Calculated properties

Task: estimate the DD-RSH-CAM result for N on the O site in ZrHfO4 (Cmmm) (Wyckoff 4g, CN = 1 (Hf) + 2 (Zr), ⟨d⟩ = 2.10 Å).
Answer: closest nitrogen–oxygen distance, charge state +5 1.23 Å, displacement of N from the lattice site in charge state +5 2.00 Å, closest nitrogen–hafnium distance, charge state 0 2.15 Å and displacement of N from the lattice site in charge state 0 0.02 Å

Task: estimate the DFT-r2SCAN result for an interstitial N atom in Dy2O3 (Ia-3).
Answer: closest nitrogen–oxygen distance, charge state +3 1.30 Å and closest nitrogen–oxygen distance, charge state +2 1.36 Å

Q: What does DFT-r2SCAN give for interstitial N in cubic Y2O3 (Ia-3)?
A: The closest nitrogen–oxygen distance, charge state +3 is 1.30 Å, the closest nitrogen–oxygen distance, charge state +2 is 1.37 Å and the closest nitrogen–oxygen distance, charge state -1 is 1.48 Å.

Task: estimate the DD-RSH-CAM result for N on the O site in β-Ga2O3 (C2/m) (4i Wyckoff site, 3 Ga neighbours, mean distance 1.87 Å).
Answer: closest nitrogen–oxygen distance, charge state +1 1.51 Å, displacement of N from the lattice site in charge state +1 0.60 Å, closest nitrogen–gallium distance, charge state 0 1.89 Å, displacement of N from the lattice site in charge state 0 0.03 Å, closest nitrogen–gallium distance, charge state -1 1.81 Å and displacement of N from the lattice site in charge state -1 0.06 Å